DFT results

Crystal  Space group  System  Method  Remark  Relaxed work of separation (both faces together) [J/m²]
Al  Fm-3m, #225  cleavage fracture on a (111) plane decorated with Pt_Al substitutional defects, 3.63 Pt atoms/nm² (1 per 4 primitive surface cells), charge-neutral supercell, cleaved between atomic layers 2.30 Å apart  r2SCAN meta-GGA  not checked against measurements  1.874
Cu  Fm-3m, #225  cleavage fracture on a (111) plane decorated with Te_Cu substitutional defects, 4.52 Te atoms/nm² (1 per 4 primitive surface cells), charge-neutral supercell, cleaved between atomic layers 2.06 Å apart  r2SCAN+rVV10 on r2SCAN geometries  not checked against measurements  1.605
Co  P63/mmc  cleavage through a sheet of Ni on Co sites in the (0001) plane, 4.78 Ni per nm² or 1 per 4 primitive cells of the plane, neutral cell, cut between atomic planes 1.98 Å apart  RPBE on rescaled PBEsol geometries  not checked against measurements  3.75